DFT results

AlNiCoNb (F-43m), +2% [111] uniaxial strain by SevenNet-l3i5 (machine-learned potential) (remark: without LO-TO splitting) => top optical phonon 261 cm-1
rutile tin dioxide (P4_2/mnm), under biaxial strain of +2.4% in the (110) plane by r²SCAN (remark: without LO-TO splitting) => top optical phonon 731 cm-1; vs experiment: unstrained SnO2 (rutile, P42/mnm): highest zone-centre phonon 776 cm⁻¹ (B2g Raman)
Hf3SSe5 (P3m1), at 2 GPa by r2SCAN+D3(BJ) (remark: without LO-TO splitting) => top optical phonon 315 cm-1
ordered AlTe0.5Se0.5 (P-6m2) by PET-OMAD-S+D3(BJ) (machine-learned potential) (remark: without LO-TO splitting) => top optical phonon 444 cm-1
Si6GeCSn4 (C2), -1.2% biaxial strain in the (001) plane by PET-MAD-S 1.6 (machine-learned potential) (remark: without LO-TO splitting) => top optical phonon 605 cm-1
ordered Sn0.5Ge0.5O2 (I4_1md) by PBEsol (remark: without LO-TO splitting) => top optical phonon 797 cm-1
Ga3Al2BP6 (Pmm2) by PET-MAD-S 1.6 (machine-learned potential) (remark: without LO-TO splitting) => top optical phonon 644 cm-1
Co2RuNb (P4/mmm), in the unit cell of VRuCo2 by BEEF-vdW (remark: without LO-TO splitting) => top optical phonon 290 cm-1
CdAu2SiTe4 (I-42m) by r²SCAN (remark: without LO-TO splitting) => top optical phonon 330 cm-1
VMo2C2 (R-3m) by PBEsol (remark: without LO-TO splitting) => top optical phonon 708 cm-1
SnMg2SiP4 (I-4) by PBEsol (remark: without LO-TO splitting) => top optical phonon 461 cm-1
Ga2AuMgBa (Imm2) by PBEsol (remark: without LO-TO splitting) => top optical phonon 235 cm-1
chalcopyrite CdSiAs2 (I-42d), +2% biaxial strain in the (100) plane, other dimensions held by PBEsol (remark: without LO-TO splitting) => top optical phonon 362 cm-1
RbPbTlBr6 (P312), -0.75% biaxial strain in the (11-20) plane by PBEsol (remark: without LO-TO splitting) => top optical phonon 146 cm-1
ordered Zr1.5Ti1.5Te2 (Amm2), ε = +2% along [100], all other strain components zero by rVV10 (remark: without LO-TO splitting) => top optical phonon 232 cm-1
WTa2Ti (P4/mmm) by SevenNet-l3i5 (machine-learned potential) (remark: without LO-TO splitting) => top optical phonon 250 cm-1